Calculated properties

Within BLYP, BaSrCdF<sub>6</sub> (Imm2) is found to have a formation energy per atom of -3.38 eV/atom.
Cd<sub>2</sub>Si<sub>2</sub>PAs<sub>3</sub> (C2) was studied in vdW-DF-cx (remark: doubtful: it includes the strain energy of another functional's geometry), where its formation energy per atom equals -0.09 eV/atom.
Cs2AuAs (Cmcm) was studied in LDA (remark: doubtful: it includes the strain energy of another functional's geometry), where its formation energy per atom equals -0.51 eV/atom.
Within LDA, Ba4BiSb3O10 (P1) (remark: doubtful: it includes the strain energy of another functional's geometry) is found to have a formation energy per atom of -2.31 eV/atom.
BaSnSeO<sub>6</sub> (P312) was studied in SevenNet-0+D3(BJ) (machine-learned potential), where its formation energy per atom equals -1.68 eV/atom.
Within vdW-DF3-opt1, Ta<sub>2</sub>Ti<sub>2</sub>GeSi (P4mm) (remark: doubtful: it includes the strain energy of another functional's geometry) is found to have a formation energy per atom of -0.52 eV/atom.
Within r2SCAN, NiRhCo<sub>8</sub> (P4/m) is found to have a formation energy per atom of -0.01 eV/atom.
Ba<sub>2</sub>SrLaO<sub>4</sub> (C2/m) was studied in PBEsol, where its formation energy per atom equals -2.76 eV/atom.
Within LDA, PbIn<sub>4</sub>P<sub>4</sub>Se (R3m) (remark: doubtful: it includes the strain energy of another functional's geometry) is found to have a formation energy per atom of -0.14 eV/atom.
Ba4Cd2Bi3As (Cm) was studied in r2SCAN, where its formation energy per atom equals -1.00 eV/atom.
Ca3SnPb2Te6 (C2/m) was studied in LDA, where its formation energy per atom equals -1.04 eV/atom.
MnPd<sub>5</sub> (P4/mmm) was studied in r2SCAN (remark: not the ground state), where its formation energy per atom equals -0.19 eV/atom.